First-principles data

The (11-20) surface of Ti4RuAlN2 (space group P-6m2) (4.4 Å film) was studied in r2SCAN+SOC, where its theoretical electronic band gap equals 0.00 eV.